First-principles data

Within rVV10, InSbSe3 (space group Cmc2_1, #36) is found to have a cell volume per atom of 27.9 Å3/atom. Within PET-OMAD-S (machine-learned potential), ordered Cd0.4Zn0.6S (space group Imm2, #44) is found to have a lattice thermal conductivity at 300 K, averaged over x, y and z of 11.22 W/m-K and a lattice thermal conductivity (κxx + κyy + κzz)/3 at 300 K with one isotope per element of 11.81 W/m-K. MgCu2WO6 (space group R3) was studied in LDA (remark: doubtful: it includes the strain energy of another functional's geometry), where its E_f equals -1.88 eV/atom. InAl3AsBi3 (space group Amm2, #38) was studied in rev-vdW-DF2, where its shear modulus (VRH average) equals 21.83 GPa, its modulus of elasticity (Hill average) equals 55.67 GPa, its ν (Hill average) equals 0.275, its polycrystalline longitudinal elastic wave velocity vl equals 3.487 km/s, its transverse sound velocity vt of the polycrystalline aggregate equals 1.943 km/s and its Debye characteristic temperature from elastic data equals 202.4 K. Within PET-OMat-S (machine-learned potential), VZr2HfN4 (space group I4/mmm, #139) (remark: not the ground state; without LO-TO splitting) is found to have a highest optical phonon frequency at Γ of 552 cm-1. AlSr5 (space group R32, #155) was studied in GGA-PBEsol, where its orientationally averaged unscreened plasma frequency equals 1.914 eV, its intraband plasma energy for polarisation parallel to the basal plane equals 1.762 eV, its intraband plasma energy for polarisation parallel to the c axis equals 2.187 eV, its direction-averaged ρλ equals 26.53 10⁻¹⁶ Ω m², its in-plane ρ0 × λ (⊥ c) equals 34.15 10⁻¹⁶ Ω m² and its ρλ along the c-axis equals 18.34 10⁻¹⁶ Ω m². Within GGA-PBEsol, In2ZnTe2Se2 (space group C2, #5) is found to have a shear modulus (VRH average) of 16.79 GPa, a modulus of elasticity (Hill average) of 42.70 GPa, a ν (Hill average) of 0.272, a polycrystalline longitudinal elastic wave velocity vl of 3.080 km/s and a transverse sound velocity vt of the polycrystalline aggregate of 1.725 km/s. IrHf7 (space group I4/mmm, #139) was studied in GGA-PBEsol, where its lowest q = 0 optical phonon frequency ν_opt (minus sign if imaginary) equals 60.57 cm-1.